Within r2SCAN, a random alloy of Fe₀.₅La₀.₅Pd₃ (Pm3̄m) is found to have a cell volume per atom of 17 Å³/atom.